Mg3Pd2Zn4 (C2/m) / r2SCAN / average Bader volume per Mg atom 6.5 Å^3 / average Bader volume per Pd atom 25.4 Å^3 / average Bader volume per Zn atom 18.8 Å^3
YZrNi4Ga2 (P-6m2) / r2SCAN / average Bader volume per Y atom 14.9 Å^3 / average Bader volume per Zr atom 13.6 Å^3 / average Bader volume per Ni atom 15.5 Å^3 / average Bader volume per Ga atom 15.7 Å^3
Ba3Si4As6 (P21/m) / r2SCAN+rVV10 / average Bader volume per Ba atom 27.4 Å^3 / average Bader volume per Si atom 15.4 Å^3 / average Bader volume per As atom 32.6 Å^3
ZrPtAuIn (F-43m) / r2SCAN / average Bader volume per Zr atom 13.4 Å^3 / average Bader volume per Pt atom 23.2 Å^3 / average Bader volume per Au atom 21.8 Å^3 / average Bader volume per In atom 16.4 Å^3
NdCu9Sn4 (I4/mcm) / r2SCAN / average Bader volume per Nd atom 21.9 Å^3 / average Bader volume per Cu atom 13.6 Å^3 / average Bader volume per Sn atom 20.3 Å^3
MnTeS2 (P2/m) / r2SCAN+rVV10 / average Bader volume per Mn atom 8.8 Å^3 / average Bader volume per Te atom 37.2 Å^3 / average Bader volume per S atom 23.7 Å^3
Y2Pt4Ge3Sb (P-4m2) / r2SCAN / average Bader volume per Y atom 15.8 Å^3 / average Bader volume per Pt atom 23.2 Å^3 / average Bader volume per Ge atom 15.8 Å^3 / average Bader volume per Sb atom 20.7 Å^3
U2W2C3 (C2/m) / r2SCAN / average Bader volume per U atom 18.5 Å^3 / average Bader volume per W atom 15.2 Å^3 / average Bader volume per C atom 11.0 Å^3